Calculated properties

Ge(100)-(2×1), with one SH and one H on each dimer, and every SH on the same side of the row, reaction S-H* + TiCl4 → S-TiCl3* + HCl (first ligand exchange), 1.28 nm² cell / r2SCAN+rVV10 / length of the new Ti-S bond in the product 2.27 Å